Calculated properties

At the r²SCAN level, the As–Al complex (As_Ge–Al_Ge) in rutile GeO2 (P4_2/mnm) (charge 0) shows a Bader partial charge q on one germanium atom lying 4.2 Å from the defect center of 2.58 e and a Bader partial charge q on one germanium atom lying 4.3 Å from the defect center of 2.58 e. At the r²SCAN level, Ti on Si's site next to interstitial F in 4H-SiC (P63mc) (4H polytype, charge +1, nearly C3v symmetry, atom: the defect's F, with 1 C and 1 Ti as neighbours) shows a largest wavenumber from the one-atom partial Hessian (rest of the lattice frozen) of 822 cm⁻¹, a second-highest vibrational wavenumber from the single-atom partial Hessian (all other atoms frozen) of 154 cm⁻¹ and an Einstein wavenumber along the softest principal axis (all other atoms fixed) of 142 cm⁻¹. At the BEEF-vdW on rev-vdW-DF2 geometries level, an ordered monolayer of the carboxylic acid C11H5F17O2 (R-COOH → RCOO* + ½ H2, R = 1H,1H,2H,2H-perfluorodecyl) on bare (111)-oriented rhodium surface (remark: not checked against measurements; a small difference, which magnifies errors) shows a ΔE per added molecule (2.30 → 2.68 molecules/nm², ΔE < 0 favorable) of -2.8 eV and a ΔE per added molecule (2.68 → 3.22 molecules/nm², ΔE < 0 favorable) of -1.0 eV. At the r²SCAN+rVV10 level, a (0001)-cut slab of B4 (wurtzite, P63mc) ZnO with 6 cationic layers and vacuum on both sides (2×2 cell, with 3 × (Cl⁻ added on the positive face and H⁺ added on the negative face) per 36 Å² cell) (remark: not checked against measurements) shows a ⟨d_bond⟩ in cation layer 1 from the P+ face of 2.169 Å, a ⟨d_bond⟩ in cation layer 2 from the P+ face of 1.976 Å, a ⟨d_bond⟩ in cation layer 3 from the P+ face of 1.976 Å, a ⟨d_bond⟩ in cation layer 4 from the P+ face of 1.977 Å, a ⟨d_bond⟩ in cation layer 5 from the P+ face of 1.979 Å and a ⟨d_bond⟩ in cation layer 6 from the P+ face of 1.971 Å. According to optB88-vdW//rev-vdW-DF2, the reaction Ru(CH2CHCHCH2)(PhEt)* + O* → Ru(CH2CHCHCH2)* + cyclo[C(CH2CH3)(O)CHCHCHCHCH]* on Ru(0001) (PhEt: ethylbenzene) (remark: this method puts whole depositions too far uphill; a bond is so stretched that an adsorbate may be little more than its pieces) has a reaction energy with each species adsorbed separately of 0.58 eV. According to r²SCAN molecular dynamics, the recoil ejection of H from the surface of Si(111):H (1 H per top Si) + 0.9 HF/nm² (kick along the outward normal to the H atom, which has 1 H-Si bond to the surface and lies 0.69 Å below the highest atom, 1.15 nm² cell at 0 K, one trajectory after a recoil of 3.647 eV) has a force on hydrogen directed back towards the surface at 2.15 fs of 2.87 eV/Å, a force on hydrogen directed back towards the surface at 4.97 fs of 2.40 eV/Å, a force on hydrogen directed back towards the surface at 9.24 fs of 0.79 eV/Å, a force on hydrogen directed back towards the surface at 15.44 fs of 0.31 eV/Å, a force on hydrogen directed back towards the surface at 23.7 fs of 0.11 eV/Å and a force on hydrogen directed back towards the surface at 34.2 fs of 0.04 eV/Å. At the RPBE//rev-vdW-DF2 level, CH3CH(CH3)OH* → CH3CH(CH2)OH* + H* on Mo(110) already carrying 5.3 × 10¹⁴ I adatoms/cm² (1.12 nm² cell) (remark: the barrier may be too high, as the path starts above the reactants' lowest state; the reactant is unbound in this method, so this means little) shows an E_a from the adsorbed reactant of 1.49 eV. At the r²SCAN+rVV10 level, the band of the O-H stretch of hydrogen-bonded OH bonded to Ga (one mode per cell) at the reacting site after the step O-H* + Si(OEt)4 → O-Si(OEt)3* + EtOH on amorphous InGaZnO4 with 6.9 OH per nm² (1.2 nm² cell) (remark: one small patch, and a learned potential made the glass; the product may have lower forms) shows a d_avg of the bonds involved in the stretching mode of 0.970 Å, a Cartesian IFC between the bonded atoms in the bond direction of 45.9 eV/Å² and a H···O hydrogen-bond length of 2.00 Å. According to r²SCAN+rVV10, the reaction N-H* + SiMe2(OMe)2 → N-SiMe2(OMe)* + MeOH (first ligand exchange) on β-Si3N4(0001) with 6.0 NH2 and 6.0 NH per nm² (1.50 nm² cell) (remark: charges from the smooth valence density) has a Bader charge Q_B (reacting N, TS) of -1.89 e, a Bader charge Q_B (reacting H, TS) of 0.56 e, a Bader charge Q_B (reacting Si, TS) of 2.94 e and a Bader charge Q_B (reacting O, TS) of -1.25 e. According to PBE0-D3(BJ)//ωB97X-D3(BJ), the gas-phase protolysis NbH3Cp2 + HCOOH → NbH3(HCOO)Cp + CpH (remark: the same calculation in ωB97M-V missed its lab check on transition metals' reaction enthalpies) has a ΔH of reaction at 298 K of 102.7 kJ/mol. At the PBEsol on r²SCAN geometries level, In migration by the vacancy mechanism in TiN (Fm-3m) (on N's site, paired with a vacancy of N) (remark: the same calculation in r2SCAN missed its lab check; an upper bound) shows an activation energy of diffusion at a fixed vacancy concentration of 3.01 eV. According to rev-vdW-DF2, hexafluorobutadiene on a clean Al(111) surface (coverage 0.91 per nm², intact) (remark: at best metastable, as a reacted form is lower in r2SCAN+rVV10) has a d_min(C_ads-Al_surf) of 2.10 Å.